Computed values

* tetragonal FeRh$_2$Al$_3$ (P4/mmm), (101) surface, 8.3 Å film: WC N(E) within ~0.2 eV of E$_F$ 0.555 states/eV per atom, spin polarisation in the vicinity of the Fermi level -46.94 %, max. atomic spin moment m$_s$ 1.744 Bohr magnetons
* trigonal Hf$_3$NbAl$_2$C$_2$ (P3m1), (11$\bar{2}$0) surface, 4.8 Å film: HISS work function 3.70 eV
* trigonal Y$_3$CuGa$_2$Al$_3$ (P31m): DFT-HSE06 N(E) within ~0.4 eV of E$_F$ 0.340 states/eV per atom
* NbVP (P31m), neutral Nb vacancy, 27-atom cell: r2SCAN+SOC N(E) within ~0.4 eV of E$_F$ 0.755 states/eV per atom